First-principles data

formula & system & functional & remark & mean ICOHP in the starting surface of the oxygen–hafnium back bonds that remain intact, surface O subsequently bonded to 1 added H [eV] & ⟨ICOHP⟩ of intact O–Hf backbonds, after modification, surface O with 1 added H [eV] \\
\hline
surface-hydroxylated m-HfO2(001) having 7.6 bridging hydroxyls (OH) per nm² and then taking up 0.9 HCl/nm² & surface unit cell of 1.05 nm² & r2SCAN+rVV10 & from a provisional projection & -6.67 & -4.34 \\